Calculated properties

Crystal; Case; Theory; Remark; Result
ZrCl₄ + Si₂H₆ → ZrHCl₃ + SiH₃SiH₂Cl (gas-phase ligand exchange); -; CCSD(T)//ωB97X-D3(BJ); not checked against measurements; enthalpy change of the reaction at 298 K 118.3 kJ/mol
CsCl-type RuAl(110) / 4 atomic planes of Mo2N (fcc metal with ordered N in half of its octahedral holes)(001) / CsCl-type RuAl(110) junction; stacking sequence from the bottom, 7:5:7 surface-cell match, coherency strain at most 1.2%, relative azimuthal rotation of close-packed rows between neighbours 9° then 9°; DFT (PBEsol); "the same calculation in r2SCAN missed its lab check; an idealized interface"; W_ad between Mo₂N and the overlying RuAl 3.43 J/m^2
adsorbed Cu monomer on C-modified Co(0001) (¼ ML C); -; RPBE; the added element's arrangement is assumed; "shortest interatomic distance to C at the equilibrium adsorption site (lowest in energy) 1.93 angstrom; perpendicular height over the clean surface's highest atom, in the most favorable site 1.02 angstrom; QTAIM (Bader) charge at the minimum-energy site 0.35 e; Hirshfeld spin moment (absolute value) of the adsorbed atom at its global-minimum adsorption site 0.02 μ_B"
amorphous In-Ga-Zn oxide (In:Ga:Zn = 1:1:4); "O atom (bonded to 1 In, 1 Ga and 1 Zn; 3.66 Å from the defect) at an O vacancy holding two H (charge +2; as one H on metal and a hydroxyl; the missing O was bonded to 2 Ga and 1 Zn; nearest metals Ga at 1.8 Å, Zn at 1.9 Å, Ga at 2.0 Å, Ga at 3.2 Å and Ga at 3.4 Å)"; r2SCAN meta-GGA; "not checked against measurements; a learned potential made the glass; without the cell's charged background, about 0.2 eV higher per unit of positive charge; with the core hole its sign may differ"; "initial-state chemical shift of the O 1s binding energy from its mean in the defect-free film -0.56 eV; ΔE_B(O 1s, initial state) with respect to the same site in the defect-free cell -0.26 eV"
the reaction Ir(Me-amd)(CO)2(g) + SiH3CH3(g) → IrSi(s) + 3/2 CH3CHNCH3(g) + 1/2 CH2NH(g) + 2 CO(g) + 3/2 H2(g); Me-amd: N,N'-dimethylacetamidinate; r2SCAN+rVV10//rev-vdW-DF2; this method missed its lab check, putting depositions too far uphill; "reaction energy from total electronic energies 1.12 eV; Δ_rG at 200 °C, p_i = 1 bar for every gas -1.29 eV; Δ_rG at 300 °C, p_i = 1 bar for every gas -1.74 eV; Δ_rG at 400 °C, p_i = 1 bar for every gas -2.19 eV"
BH(a) → B(a) + H(a) dissociation step on the Ru(0001) facet; -; harmonic transition-state theory on RPBE//rev-vdW-DF2; -; "log10 k_fwd (s⁻¹) at 200 °C 9.3; log10 k_fwd (s⁻¹) at 300 °C 9.9; log10 k_fwd (s⁻¹) at 400 °C 10.4; log10 k_b (s⁻¹ per site, unit coverages) at 300 °C 10.3"
α-cristobalite SiO2(101) with 4.9 single silanols per nm²; reaction O-H* + VOCl3 → O-VOCl2* + HCl (first ligand exchange), 1.63 nm² cell; r2SCAN+rVV10; this method missed its lab check on barriers; "activation barrier from the adsorbed state 0.58 eV; transition state energy with respect to the isolated reactants 0.05 eV; E_a,rev (from adsorbed products) 0.57 eV; overall energy barrier including desorption (largest rise from any state to a later one) 0.58 eV"
W substituting for Al at the Σ3 (112)[1-10] symmetric tilt grain boundary in CsCl-type NiAl; one solute atom per 0.80 nm²; r2SCAN meta-GGA; not checked against measurements; "Δ(2γ_int) per solute atom in the Rice-Wang model, solute at its most stable site on either fracture surface (negative = embrittling) -0.31 eV; change in work of separation per unit area (solute at its most stable site on either fracture surface) -0.06 J/m^2; fracture-surface segregation energy, lowest over the sites of both surfaces, relative to substitutional solute in bulk NiAl (negative = attractive) -0.46 eV"